Computed values

When the reaction ZnEt2 → C4H9Zn* + H* (by C-H scission; ZnEt2 = diethylzinc) at a full inhibitor layer of (dimethylamino)trimethylsilane (bound by SiMe3(NMe2) → SiC5H14N* + ½ H2; 2.0 per nm²) on clean molybdenum (110) surface (1.54 nm² cell) is calculated with r²SCAN+rVV10 (remark: an unconfirmed saddle; the inhibitors move aside, over an unknown barrier), the transition-state C–H distance (reacting atoms) is 1.56 Å, the transition-state H–Mo distance (reacting atoms) is 1.90 Å and the transition-state C–Mo distance (reacting atoms) is 2.19 Å.

We ran r²SCAN+rVV10 on the reaction Hf(OtBu)4 → C16H35HfO4* + H* (by C-H scission; Hf(OtBu)4 = tetrakis(tert-butoxo)hafnium) at a full inhibitor layer of ethanol (bound by EtOH → C2H5O* + ½ H2; 5.7 per nm²) on clean ruthenium (0001) surface (1.57 nm² cell) (remark: the inhibitors move aside, over an unknown barrier) and found that its transition-state C–H distance (reacting atoms) is 1.53 Å, its transition-state H–Ru distance (reacting atoms) is 1.69 Å and its transition-state C–Ru distance (reacting atoms) is 2.25 Å.

When the reaction Hf(NEtMe)4 → C12H31HfN4* + H* (by C-H scission; Hf(NEtMe)4 = tetrakis(ethylmethylamido)hafnium) at a full inhibitor layer of (dimethylamino)trimethylsilane (bound by SiMe3(NMe2) → SiC5H14N* + ½ H2; 2.0 per nm²), less one molecule per cell, on clean tungsten (110) surface (1.48 nm² cell) is calculated with r²SCAN+rVV10, the transition-state C–H distance (reacting atoms) is 1.48 Å, the transition-state H–W distance (reacting atoms) is 1.85 Å and the transition-state C–W distance (reacting atoms) is 2.51 Å.

When the reaction Zr(NMe2)4 → C8H23N4Zr* + H* (by C-H scission; Zr(NMe2)4 = tetrakis(dimethylamido)zirconium) at a full inhibitor layer of butanethiol (bound by BuSH → C4H9S* + ½ H2; 6.1 per nm²), less one molecule per cell, on bare Cu(111) (1.48 nm² cell) is calculated with r²SCAN+rVV10, the transition-state C–H distance (reacting atoms) is 2.38 Å, the transition-state H–Cu distance (reacting atoms) is 1.56 Å and the transition-state C–Cu distance (reacting atoms) is 3.35 Å.

We ran r²SCAN+rVV10 on the reaction Ru(chd)(CO)3 → C9H7O3Ru* + H* (by C-H scission, on the surface's metal atoms; Ru(chd)(CO)3 = tricarbonyl(1,3-cyclohexadiene)ruthenium) at a full inhibitor layer of butanal (bound by butanal → C4H7O* + ½ H2; 5.6 per nm²), less one molecule per cell, on clean TiN (100) facet (1.78 nm² cell) (remark: its electronic state is in doubt) and found that its transition-state C–H distance (reacting atoms) is 2.33 Å, its transition-state H–Ti distance (reacting atoms) is 1.78 Å and its transition-state C–Ti distance (reacting atoms) is 3.87 Å.

When the reaction CoCp2 → C10H9Co* + H* (by C-H scission; CoCp2 = bis(cyclopentadienyl)cobalt) at a full inhibitor layer of (dimethylamino)trimethylsilane (bound by SiMe3(NMe2) → SiC5H14N* + ½ H2; 2.0 per nm²) on clean cobalt (0001) surface (1.47 nm² cell) is calculated with r²SCAN+rVV10 (remark: the inhibitors move aside, over an unknown barrier), the transition-state C–H distance (reacting atoms) is 1.46 Å, the transition-state H–Co distance (reacting atoms) is 1.58 Å and the transition-state C–Co distance (reacting atoms) is 1.94 Å.